Task: estimate the HSE06 at r2SCAN's lattice result for the aluminum-fluorine pair (Al_Sc–F_O) in C-type scandium(III) oxide (charge -1, C1 symmetry).
Answer: mean Al–O distance over 2 neighbors of the defect Al atom in a 80-site cell with one k-point 1.904 Å and d(F–Al) at the defect (80-atom host supercell, 1 k-point) 1.951 Å